* monoclinic Ba7Ca2Mn3Cr2O20 [C2/m, No. 12], (001) surface plane, top layer O, then a half-occupied layer of Ba and Cr: r2SCAN+U computed electronic band gap of the surface 0.48 eV
* beta-Si3N4 [P63/m, No. 176], H_i–C_Si pair: HSE06 spin magnetic moment in the +1 charge state 0 μ_B, spin magnetic moment in the -1 charge state 0 μ_B, spin magnetic moment in the -3 charge state 0 μ_B